First-principles data

1. AlGaIn2Se6 (R3), [11-20] axis strained uniaxially by -0.5%: DFT-PBE average Poisson strain 0.173 %